Simulation summary

According to HSE06, monoclinic KCsCAs₂ [Cm] (1:1 superlattice) has a density of 2.938 g/cm³, a mean distance to the nearest neighbour of 2.335 Å, a lattice constant a of 7.633 Å, a lattice constant b of 7.279 Å, a lattice constant c of 7.090 Å and a β of the conventional cell of 106.7 °.

At the MACE-MPA-0 (machine-learned potential) level, trigonal Al₃Cu₂ [P3̄m1] shows a volume of 14.8 Å³/atom.

Measurements on TaS2 (P63/mmc) find a = 3.315, c = 12.1 Å (2H(a)) and a density of 6.93 g/cm³ (2s, x-ray). According to r2SCAN+D3(BJ), 2H-TaS2 [P63/mmc] has a lattice constant a of 3.320 Å, a lattice constant c of 12.10 Å, a density of 7.046 g/cm³, a mean distance to the nearest neighbour of 2.466 Å and a mean distance from Ta to its 6 nearest neighbours of 2.466 Å.

According to PBEsol, BaCrNiAs2 [I-4m2] has a formation energy of -0.64 eV/atom.

According to MACE-MPA-0 (machine-learned potential), rhombohedral Ca₂LiNaCl₆ [R3] (1:1 superlattice) has a bulk modulus of 24 GPa.

At the MACE-MPA-0 (machine-learned potential) level, tetragonal FeLaGe [P4/nmm] shows a bulk modulus of 49 GPa.

At the BLYP+U level, wurtzite magnesium sulphide shows an elastic constant C33 of 84.92 GPa, an elastic constant C44 of 20.46 GPa, a Poisson's ratio (Hill average) of 0.313, a longitudinal speed of sound in a polycrystal of 6.427 km/s, a transverse speed of sound in a polycrystal of 3.353 km/s and an elastic Debye temperature of 388.6 K.

According to PET-OMat-S (machine-learned potential), tetragonal Zn₆PtNi [P4/mmm] (1:1 superlattice) has a volume of 13.9 Å³/atom.

At the PBEsol level, monoclinic GaAlPdLa [C2/m] (2:2 superlattice) shows a volume of 21.0 Å³/atom.

According to HSE06, triclinic Nb₂LuYO₈ [P1̄] (2:2 superlattice) has a density of 6.625 g/cm³, a mean distance to the nearest neighbour of 1.940 Å, a lattice constant a of 6.487 Å, a lattice constant b of 6.487 Å, a lattice constant c of 7.575 Å and a mean distance from Y to its 8 nearest neighbours of 2.352 Å.

At the PBEsol level, tetragonal Zn₄TeSSe₂ [I4̄] (1:1 superlattice) shows a calculated band gap of 1.24 eV.

At the PET-MAD-S 1.6 (machine-learned potential) level, Al2AsP [P-6m2] (1 + 1 superlattice) shows a formation energy of -0.36 eV/atom.

According to PET-OMat-S (machine-learned potential), tetragonal Zn₂SSe [I4̄2d] has a volume of 21.8 Å³/atom.

According to OFR2, tetragonal AlCuV [P4/nmm] (remark: doubtful: it includes the strain energy of another functional's geometry) has a formation energy of -0.20 eV/atom.

At the HSE12 level, hexagonal FeZr₃Hf₃Se₂ [P6̄2m] (1:1 superlattice) shows a volume of 18.9 Å³/atom.

According to HSE06, AgGaSeS [Pmm2] (3 + 3 superlattice) has a formation energy of -0.57 eV/atom.